{"compound": "GaLa₅Pd₂", "space_group": "Fmmm, #69", "system": "neutral La vacancy (14-fold site), 32 atoms per supercell", "method": "r²SCAN+SOC", "D(E) averaged from about 0.4 eV below to about 0.4 eV above EF [states/eV per atom]": 1.023}
{"compound": "La₃Pd", "space_group": "Cmcm, #63", "system": "(110) facet, 7.3-Å-thick slab", "method": "HSE06", "D(E) averaged from about 0.4 eV below to about 0.4 eV above EF [states/eV per atom]": 1.147}